crystal  symmetry  system  functional  result
Zr2NbWC4 (zirconium niobium tungsten carbide)  C2/m  +1.2% [100] uniaxial strain  PET-OMat-S (machine-learned potential)  energy relative to the unstrained structure 2.062 meV atom⁻¹; σ_uniaxial (tensile > 0) 4.705 GPa
MgZn3S4 (magnesium zinc sulfide)  Pm  -1.2% [010] uniaxial strain  DFT-PBEsol  energy relative to the unstrained structure 0.820 meV atom⁻¹; σ_uniaxial (tensile > 0) -1.005 GPa
MgZnO2 (magnesium zinc oxide)  P3m1  biaxial ε∥ = +2%, (0001) plane  WC  energy relative to the unstrained structure 5.240 meV atom⁻¹; average of the two in-plane principal stresses (tension taken as positive) 3.405 GPa
Sn4Ge9Si3  P3m1  -1.5% [0001] uniaxial strain  DFT-PBEsol  energy relative to the unstrained structure 2.338 meV atom⁻¹; σ_uniaxial (tensile > 0) -1.924 GPa
RuFeS4  P2/m  +0.5% biaxial strain in the (010) plane  DFT-PBEsol  energy relative to the unstrained structure 0.703 meV atom⁻¹; average of the two in-plane principal stresses (tension taken as positive) 1.763 GPa
Hg2SeTe  P3m1  -2.4% [11-20] uniaxial strain  PET-OMAD-S (machine-learned potential)  energy relative to the unstrained structure 1.937 meV atom⁻¹; σ_uniaxial (tensile > 0) -0.836 GPa
In6As5Sb  P3m1  -1.5% biaxial strain in the (11-20) plane  DFT (LDA)  energy relative to the unstrained structure 4.120 meV atom⁻¹; average of the two in-plane principal stresses (tension taken as positive) -1.611 GPa
Cr4S3OBr4  -  sheet, +0.5% biaxial strain in its plane  PET-OMat-S (machine-learned potential)  energy relative to the unstrained structure 0.436 meV atom⁻¹; mean in-plane 2D stress (positive = tensile) 0.505 N/m
In5P3As2  I-4m2  +0.5% [100] uniaxial strain  GFN1-xTB (tight binding)  energy relative to the unstrained structure 0.124 meV atom⁻¹; σ_uniaxial (tensile > 0) 0.291 GPa
Fe-Co compound Fe3Co4  R-3m  +1.6% [11-20] uniaxial strain  MEAM (force field)  energy relative to the unstrained structure 2.059 meV atom⁻¹; σ_uniaxial (tensile > 0) 3.492 GPa
LiSbTe2  P-3m1  -2% [0001] uniaxial strain  MACE-MPA-0 (machine-learned potential)  energy relative to the unstrained structure 1.109 meV atom⁻¹; σ_uniaxial (tensile > 0) -0.642 GPa
MgZnSnSe4  I-4  +2.25% shear strain between [001] and [100]  PET-MAD-S 1.6 (machine-learned potential)  energy relative to the unstrained structure 1.199 meV atom⁻¹; shear component of the stress tensor 0.622 GPa